DFT results

monoclinic Bi3Al3Cd3SeS2 (#8), in the Cd3Ga3Bi3SeS2 lattice / PBEsol (remark: without LO-TO splitting) / ω_max(Γ) 386 cm^-1
rhombohedral Hg3MgS2Te2 (#160) / HISS / calculated bandgap 0.23 eV
orthorhombic NiNbB4 (#65) / PET-OMat-S (machine-learned potential) / formation energy per atom -0.30 eV/atom
tetragonal In2Cu4TiHf (#123) / HSE06 / frequency of the lowest Γ-point optical mode (negative values denote imaginary frequencies) 64.97 cm^-1
ZnAlPS (R3m) / TASK / m_h* (harmonic average over directions) 0.420 m_0
φ-AgIn2 (I4/mcm), -4.5% biaxial strain in the (110) plane / r2SCAN / calculated bandgap 0.00 eV [lab value: unstrained AgIn2 (C16, I4/mcm): band gap 0 eV (a metal, no gap)]
rhombohedral Ge3Si (#160) / GFN1-xTB (tight binding) / volume per atom 23.7 A^3/atom
wurtzite SiGe, at a pressure of 3 GPa / HSE06 / calculated lowest direct band-gap energy E_dir 1.251 eV
tetragonal Ir2YMg2 (#139) / MACE-MPA-0 (machine-learned potential) / volume per atom 20.0 A^3/atom
cubic VW (#227) / r2SCAN / volume per atom 14.6 A^3/atom
monoclinic CdLiNaI4 (#10) / PBEsol (remark: doubtful) / m_h* (harmonic average over directions) 0.868 m_0
tetragonal LiAg9 (#123), in the Ag9Cu lattice / HSE06 (remark: doubtful) / density of states within about 0.2 eV of the Fermi energy 0.247 states/eV per atom
monoclinic Au10NbTa (#12) / PBEsol+DMFT / largest screened d-shell local moment in the paramagnetic phase 0.648 μ_B / largest instantaneous d-shell moment m_inst 1.913 μ_B / effective mass enhancement 1.188
monoclinic CdZnC2N4 (#10) / r2SCAN / volume per atom 11.9 A^3/atom
trigonal Mo2TaS5Se (#156) / HSE06+D3(BJ) / density of states within about 0.2 eV of the Fermi energy 0.215 states/eV per atom
Cs2SrF4 (I4/mmm) / rev-vdW-DF2 / electron effective mass m* 0.48 m_0